1. bare monoclinic HfO2(-111), reaction BCl3 → BCl2* + Cl* (dissociative adsorption), 1.31 nm² cell: r²SCAN+rVV10 final length of the B-O bond formed in the reaction 1.32 Å, final length of the Cl-Hf bond formed in the reaction 2.44 Å